Calculated properties

1. orthorhombic silver bismuth fluoride AgBi2F11 in No. 72: DFT-r2SCAN interband contribution to ε2 at 3 eV 1.3, interband contribution to ε2 at 5 eV 0.27
2. orthorhombic CaCuScSeS2 in No. 63: DFT-r2SCAN electric field gradient (EFG) Vzz at selenium nuclei -4.18 ×10²¹ V/m², asymmetry parameter of the electric field gradient at Se 0.80, electric field gradient (EFG) Vzz at sulfur nuclei 3.09 ×10²¹ V/m², asymmetry parameter of the electric field gradient at S 0.42, S quadrupolar coupling constant CQ (absolute value) 5.18 MHz, highest-frequency S NQR line 2.67 MHz